DFT results

reconstructed amorphous Al2O3 with F, recoil ejection of O from the surface, kick along the outward normal to the O atom, which has 3 O-Al bonds to the surface and lies 1.41 Å below the highest atom, 1.11 nm² cell at 0 K, one trajectory after a recoil of 12.66 eV / r²SCAN molecular dynamics (remark: a learned potential made the glass) / rise of the O (at 58.94 fs): 3.57 Å